Calculated properties

Task: estimate the r²SCAN result for the (010) surface plane of MgAlON (space group Pca2$_{1}$) (top layer MgO, then AlN, from the bulk band edges).
Answer: conduction band minimum below the vacuum level 0.70 eV

Task: estimate the HSE result for a H interstitial defect (H$_\text{i}$) in ScSe$_{2}$ (space group C2/m).
Answer: (1+/0) level relative to the valence band maximum 0.88 eV and (1+/0) level's depth below the conduction band minimum 0.02 eV

Q: What does r2SCAN+rVV10 give for the (10$\bar{1}$0) surface plane of La$_{3}$TiBi$_{5}$ (space group P6$_{3}$/mcm) (top layer La, then Bi)?
A: The scalar surface stress ½ Tr f (positive if tensile) is 0.5 N/m.

Q: What does r2SCAN+rVV10 with HSE06 band edges give for a Se dopant on a Br site (SeBr) in beta-zirconium nitride bromide (at the defect's most favorable μ limit) (remark: further charges may be stable)?
A: The formation energy E$_{f}$ of the defect with charge +2 for a Fermi level at the top of the valence band is 1.75 eV, the formation energy E$_{f}$ of the defect with charge +1 for a Fermi level at the top of the valence band is 1.67 eV, the formation energy E$_{f}$ of the defect with charge 0 for a Fermi level at the top of the valence band is 1.49 eV and the formation energy E$_{f}$ of the defect with charge -1 for a Fermi level at the top of the valence band is 2.18 eV.

Task: estimate the r2SCAN with HSE06 band edges result for a Mg dopant on a La site (MgLa) in La$_{4}$Si$_{2}$O$_{7}$S$_{3}$ (space group I4$_{1}$/amd) (16h position, fractional coordinates 0, 0.01, 0.34, optimal growth conditions for forming this defect) (remark: further charges may be stable).
Answer: formation energy E$_{f}$ of the defect with charge +1 for a Fermi level at the top of the valence band 0.98 eV and formation energy E$_{f}$ of the defect with charge -1 for a Fermi level at the top of the valence band 2.76 eV

Task: estimate the r2SCAN+rVV10 with HSE06 band edges result for Y on Sr's site in SrSeO3 (space group P21/c) (in the growth that favours it most).
Answer: formation energy E$_{f}$ of the defect with charge +1 for a Fermi level at the top of the valence band -1.44 eV, formation energy E$_{f}$ of the defect with charge 0 for a Fermi level at the top of the valence band 2.56 eV and formation energy E$_{f}$ of the defect with charge -1 for a Fermi level at the top of the valence band 5.70 eV

Task: estimate the r²SCAN result for the (100) surface plane of manganese (Mn) (space group P4$_{1}$32) (top layer 2 Mn, then Mn).
Answer: work function Φ 4.12 eV
When Mn (bcc) is measured, the work function is 4.1 eV.

Q: What does r2SCAN+U+rVV10 give for the (0001) surface of Rb3W2Cl9 (space group P63/mmc) (ending in Rb over 3 Cl)?
A: The outward relaxation of surface Rb atoms relative to the slab center is -0.25 Å.

Task: estimate the HSE result for the (10$\bar{1}$1) surface plane of NaErSe$_{2}$ (space group R$\bar{3}$m) (top layer half a plane of Na, then Se, from the bulk band edges) (remark: 4f levels left out).
Answer: conduction band minimum below the vacuum level 2.76 eV

Q: What does r2SCAN+rVV10 with HSE06 band edges give for an O dopant on a Cl site (OCl) in β-thorium tetrachloride (at the defect's most favorable μ limit)?
A: The formation energy (E$_{F}$ = E$_{g}$/2) is 0.60 eV.

Task: estimate the r²SCAN result for the (100) surface plane of Cu$_{2}$TiS$_{3}$ (space group C2/m) (top layer Cu, then S).
Answer: scalar surface stress ½ Tr f (positive if tensile) -0.4 N/m

Q: What does r2SCAN+rVV10 give for the (011) surface plane of TiSnO$_{3}$ (space group P2$_{1}$/m) (top layer Sn, then O)?
A: The outward relaxation of surface Sn atoms relative to the slab center is -0.02 Å.

Task: estimate the r²SCAN result for the (210) surface of cubic SrZrO3 (space group Pm-3m) (ending in half a plane of SrO over ZrO2).
Answer: outward relaxation of surface Sr atoms relative to the slab center -0.46 Å and outward relaxation of surface O atoms relative to the slab center -0.28 Å

Task: estimate the r2SCAN+rVV10 result for the (10-14) surface of TlSbTe2 (space group R-3m) (ending in Te over TlSb, from the bulk band edges).
Answer: conduction band minimum below the vacuum level 4.18 eV

Q: What does r2SCAN with HSE06 band edges give for a Sr monovacancy (VSr) in SrSiN$_{2}$ (space group P2$_{1}$/c) (at the defect's most favorable μ limit)?
A: The formation energy E$_{f}$ of the defect with charge +2 for a Fermi level at the top of the valence band is 4.69 eV, the formation energy E$_{f}$ of the defect with charge -1 for a Fermi level at the top of the valence band is 4.94 eV and the formation energy E$_{f}$ of the defect with charge -2 for a Fermi level at the top of the valence band is 5.69 eV.

Q: What does r2SCAN with HSE06 band edges give for a Cu interstitial defect (Cu$_\text{i}$) in boron nitride (BN) (space group F$\bar{4}$3m)?
A: The no. of unpaired e⁻ (charge +2) is 1, the no. of unpaired e⁻ (charge +1) is 0.00, the no. of unpaired e⁻ (charge 0) is 1 and the no. of unpaired e⁻ (charge -1) is 0.00.

Task: estimate the r2SCAN+rVV10 result for the (110) surface plane of Ca$_{5}$Sb$_{2}$As$_{2}$ (space group Cmce) (top layer half a plane of Ca, then Ca and Sb, from the bulk band edges).
Answer: conduction band minimum below the vacuum level 3.07 eV

Task: estimate the HSE result for the (100) surface plane of barium indium niobate (Ba$_{2}$InNbO$_{6}$) (space group Fm$\bar{3}$m) (top layer O, then 2 Ba, from the bulk band edges).
Answer: conduction band minimum below the vacuum level -0.23 eV

Task: estimate the r²SCAN result for the carbon–cobalt anti-site defect pair in cementite-type tricobalt carbide (charge: 0) (remark: ends as another defect, in which an exchanged atom lies far from the site that it was given).
Answer: antisite pair formation energy (nearby sites) 4.47 eV

Task: estimate the r2SCAN+rVV10 result for the (0001) surface plane of manganese phosphorus triselenide (MnPSe$_{3}$) (space group R$\bar{3}$) (top layer 3 Se, then P, from the bulk band edges).
Answer: VBM depth below vacuum 5.71 eV

Q: What does r²SCAN give for the (100) surface of BaSrSi (space group Pnma) (ending in Ba over Sr, from the bulk band edges) (remark: The ionisation energy lies outside the usual range, so it may be wrong)?
A: The VBM depth below vacuum is 1.76 eV.

Task: estimate the r²SCAN result for the (001) surface plane of CsNaMoO$_{4}$·2H$_{2}$O (space group P2$_{1}$2$_{1}$2$_{1}$) (top layer O, then O and H).
Answer: surface formation energy 0.26 J/m²

Task: estimate the r2SCAN+rVV10 result for Ta3S2 (space group I4/mmm).
Answer: single-layer strain on separation from the parent crystal 0.0 %, centre-to-centre layer separation in the crystal 7.90 Å and nearest atom-pair distance across the interlayer gap 3.50 Å

Task: estimate the PBE0 result for a B dopant on a Si site next to antisite N on the O sublattice (BSi–NO) in disilicon dinitride oxide (Si$_{2}$N$_{2}$O) (space group Cmc2$_{1}$).
Answer: E$_{b}$ ((B$_\text{Si}$-N$_\text{O}$)$^{2+}$ formed from B$_\text{Si}^{1+}$ + N$_\text{O}^{1+}$, > 0 is attractive) 1.86 eV, E$_{b}$ ((B$_\text{Si}$-N$_\text{O}$)$^{1+}$ formed from B$_\text{Si}^{0}$ + N$_\text{O}^{1+}$, > 0 is attractive) 1.71 eV, E$_{b}$ ((B$_\text{Si}$-N$_\text{O}$)$^{0}$ formed from B$_\text{Si}^{0}$ + N$_\text{O}^{0}$, > 0 is attractive) 1.11 eV, E$_{b}$ ((B$_\text{Si}$-N$_\text{O}$)$^{1-}$ formed from B$_\text{Si}^{1-}$ + N$_\text{O}^{0}$, > 0 is attractive) 0.34 eV and E$_{b}$ ((B$_\text{Si}$-N$_\text{O}$)$^{2-}$ formed from B$_\text{Si}^{1-}$ + N$_\text{O}^{1-}$, > 0 is attractive) -1.28 eV